antipolar orthorhombic (Pbca) ZrO2 with N on 3.12% of the anion sites and F on 3.12% of the anion sites, stress-free, Zr32O60N2F2 cell / r²SCAN+rVV10 / effective coordination number of F 3.0 / mean bond length of F 2.262 Å